DFT results

- gas-phase dissociative electron attachment e⁻ + GaMe3(AsH3) → GaMe2(AsH3) + CH3⁻: r²SCAN-D4//ωB97X-D3(BJ) (remark: not checked against measurements) thermodynamic energy threshold E_thr at 0 K 3.08 eV
- anatase TiO2 (I41/amd), Br on O's site: r²SCAN Br–Ti nearest-neighbour bond length for charge +1 2.39 angstrom, off-center distance of the Br dopant, charge state +1 0.83 angstrom